DFT results

* tetragonal YPtCuGa2 (P4/nmm): PBEsol (remark: doubtful: it relaxed to a cell whose proportions differ from the given one's by over 8%) electronic density of states near the Fermi level (within about 0.4 eV) 0.515 states/eV per atom
* tetragonal WMo5Al2 (P-4m2), neutral Mo-site vacancy (site 1 of 2), 32-atom host supercell: r²SCAN electronic density of states near the Fermi level (within about 0.4 eV) 0.494 states/eV per atom
* monoclinic IrAgBi2O8 (P2/m), neutral O-site vacancy (site 2 of 3), 24-atom host supercell: r²SCAN electronic density of states near the Fermi level (within about 0.4 eV) 0.472 states/eV per atom
* tetragonal HfTiAs (I4/mmm): LDA electronic density of states near the Fermi level (within about 0.4 eV) 0.572 states/eV per atom
* Ba2Ag3Sn5 (C222): WC electronic density of states near the Fermi level (within about 0.4 eV) 0.375 states/eV per atom
* monoclinic Nb2W2S5Se3 (Cm), neutral S-site vacancy (site 5 of 5), 24-atom host supercell: HSEsol+SOC (remark: doubtful: the average over energy may be far from the value at the Fermi level itself, and can even change the other way) electronic density of states near the Fermi level (within about 0.4 eV) 0.152 states/eV per atom
* tetragonal MgY2Pd3Al4 (P-4m2), substitutional Pt on the Pd site (8-fold site), substitution level 1/12: AM05 electronic density of states near the Fermi level (within about 0.4 eV) 0.585 states/eV per atom
* tetragonal Pd5Sn7 (I4mm), neutral Pd-site vacancy (5-fold site), 36-atom host supercell: rVV10 electronic density of states near the Fermi level (within about 0.4 eV) 0.381 states/eV per atom
* tetragonal MnFe2Co9 (P4/mmm): r2SCAN-L electronic density of states near the Fermi level (within about 0.4 eV) 0.945 states/eV per atom, spin polarization P close to the Fermi level -64.32 %, maximum atom-resolved spin moment 3.393 Bohr magnetons
* ZnInAl10 (C2/m): r²SCAN electronic density of states near the Fermi level (within about 0.4 eV) 0.322 states/eV per atom, E_mix (ref. ZnAl5 and InAl5, both Cmmm) 11.20 meV atom⁻¹
* NiAs-type titanium(II) selenide, substitutional Ga on the Ti site, substitution level 1/18: PBEsol electronic density of states near the Fermi level (within about 0.4 eV) 0.679 states/eV per atom
* La3Cu4P4 (Immm), neutral O interstitial, 33-atom cell: r2SCAN+D3(BJ)-ATM electronic density of states near the Fermi level (within about 0.4 eV) 0.315 states/eV per atom